formula; case; method; remark; E_seg vs. substitutional solute in bulk TaN (E_seg < 0: segregation favored) [eV]
Cu substituting for Ta at the (10-12) twin boundary in WC-type TaN; substituting for Ta 1.1 Å from the boundary plane, one solute atom per 0.69 nm²; DFT-r2SCAN; not checked against measurements; -0.39